Calculations on Ca2NiRh (Immm) with r²SCAN yield a density of 5.144 g/cm³, a mean distance to the nearest neighbour of 2.935 Å and a mean distance from Rh to its 8 nearest neighbours of 2.937 Å.

Calculations on tetragonal CaZn3Al (I4mm, No. 107) with r²SCAN yield a density of 4.583 g/cm³, a mean distance to the nearest neighbour of 2.660 Å, a lattice constant a of 4.257 Å, a lattice constant c of 10.52 Å and a mean distance from the Ca site to its 16 nearest neighbours of 3.322 Å.